crystal	space group	method	remark	FePd4Pt4–FePd4Co4 mixing energy (C2/m endmembers as reference) [meV/atom]
Pt2Co2Pd4Fe	C2/m	r2SCAN	doubtful: it includes the strain energy of another functional's geometry	-11.97